Calculated properties

At the DFT (PBEsol) level, hcp Ru (21-31) twin boundary, Si segregant (one solute atom per 0.93 nm²) (remark: the same calculation in r2SCAN missed its lab check) shows a solute segregation energy to the lowest-energy site from a substitutional site in bulk Ru (negative if bound) of -1.16 eV.